Calculated properties

Within B2GP-PLYP-D3(BJ)//ωB97X-D3(BJ), gaseous FeH2(CO)4 (name: tetracarbonyldihydridoiron) (remark: not checked against measurements) is found to have a first vertical ionization energy of 9.94 eV. gaseous GeF(NH2) (name: amidofluorogermanium) was studied in B2GP-PLYP-D3(BJ)//ωB97X-D3(BJ) (remark: not checked against measurements), where its first vertical ionization energy equals 10.38 eV, its adiabatic ionisation energy equals 9.64 eV, its EA_adiab equals 0.09 eV and its anion VDE equals 0.81 eV. gaseous CuCp(C2H4) (name: (cyclopentadienyl)(ethylene)copper) was studied in r²SCAN-D4//ωB97X-D3(BJ) (remark: not checked against measurements), where its first vertical ionization energy equals 7.36 eV and its adiabatic ionisation energy equals 7.28 eV. Within r²SCAN-D4//ωB97X-D3(BJ), gaseous InH3(CO) (name: carbonyltrihydridoindium) (remark: not checked against measurements) is found to have a first vertical ionization energy of 9.99 eV, an AIE (cation is a loosely bound fragment complex) of 9.18 eV, an EA_adiab of 0.86 eV and an anion VDE of 1.61 eV. Within PBE0-D3(BJ)//ωB97X-D3(BJ), gaseous AlF2(NH2) (name: amidodifluoroaluminium) is found to have a first vertical ionization energy of 10.70 eV. Within r²SCAN-D4//ωB97X-D3(BJ), gaseous Mo(C4H6)(CO)4 (name: (butadiene)tetracarbonylmolybdenum) (remark: not checked against measurements) is found to have a first vertical ionization energy of 7.78 eV, an adiabatic ionisation energy of 7.62 eV, a vertical electron affinity of 0.70 eV, an adiabatic electron affinity including structural rearrangement of the anion of 1.23 eV and a VDE of the anion after isomerisation of 2.05 eV. Within B2GP-PLYP-D3(BJ)//ωB97X-D3(BJ), gaseous SrI (name: strontium monoiodide) (remark: not checked against measurements; the neutral has a lower form) is found to have a first vertical ionization energy of 5.58 eV, an adiabatic ionisation energy of 5.61 eV and an EA_adiab of 1.23 eV. gaseous SnF (name: tin monofluoride) was studied in B2GP-PLYP-D3(BJ)//ωB97X-D3(BJ) (remark: not checked against measurements), where its first vertical ionization energy equals 7.27 eV, its adiabatic ionisation energy equals 7.21 eV, its vertical electron affinity equals 0.97 eV, its EA_adiab equals 1.05 eV and its anion VDE equals 1.10 eV. gaseous OsO2F (name: fluorodioxoosmium) was studied in B2GP-PLYP-D3(BJ)//ωB97X-D3(BJ) (remark: not checked against measurements), where its first vertical ionization energy equals 10.29 eV, its adiabatic ionisation energy equals 10.02 eV, its vertical electron affinity equals 2.14 eV, its EA_adiab equals 2.45 eV and its anion VDE equals 2.66 eV. Within CCSD(T)//ωB97X-D3(BJ), gaseous GeF2Cl (name: chlorodifluorogermyl radical) (remark: not checked against measurements) is found to have a first vertical ionization energy of 10.66 eV, an adiabatic ionisation energy of 9.34 eV, a vertical electron affinity of 3.00 eV, an EA_adiab of 3.81 eV and an anion VDE of 4.56 eV. gaseous Zn(OH)(hfac) (name: (hexafluoroacetylacetonato)(hydroxo)zinc) was studied in B2GP-PLYP-D3(BJ)//ωB97X-D3(BJ) (remark: not checked against measurements), where its first vertical ionization energy equals 10.46 eV, its adiabatic ionisation energy equals 9.96 eV, its vertical electron affinity equals 1.42 eV, its EA_adiab equals 1.95 eV and its anion VDE equals 2.36 eV. Within B2GP-PLYP-D3(BJ)//ωB97X-D3(BJ), gaseous NbF2Cl3 (name: trichlorodifluoroniobium) (remark: not checked against measurements) is found to have a first vertical ionization energy of 12.29 eV, an adiabatic ionisation energy of 10.66 eV, a vertical electron affinity of 1.88 eV, an EA_adiab of 2.96 eV and an anion VDE of 3.34 eV. Within ωB97M-V//ωB97X-D3(BJ), gaseous GeEtCl2 (name: dichloro(ethyl)germanium) (remark: not checked against measurements) is found to have a first vertical ionization energy of 8.58 eV, an adiabatic ionisation energy of 7.52 eV, a vertical electron affinity of 1.99 eV, an EA_adiab of 2.88 eV and an anion VDE of 3.41 eV. Within B2GP-PLYP-D3(BJ)//ωB97X-D3(BJ), gaseous AlF2 (name: aluminium difluoride) (remark: not checked against measurements) is found to have a first vertical ionization energy of 9.58 eV, a vertical electron affinity of 1.62 eV, an EA_adiab of 1.88 eV and an anion VDE of 2.20 eV. gaseous WF4 (name: tungsten tetrafluoride) was studied in PBE0-D3(BJ)//ωB97X-D3(BJ) (remark: not checked against measurements), where its first vertical ionization energy equals 9.85 eV, its adiabatic ionisation energy equals 8.81 eV, its vertical electron affinity equals 1.44 eV, its EA_adiab equals 1.99 eV and its anion VDE equals 2.42 eV. Within B2GP-PLYP-D3(BJ)//ωB97X-D3(BJ), gaseous SeO (name: selenium monoxide) (remark: not checked against measurements) is found to have a first vertical ionization energy of 9.86 eV, an adiabatic ionisation energy of 9.88 eV, a vertical electron affinity of 1.16 eV and an anion VDE of 1.37 eV.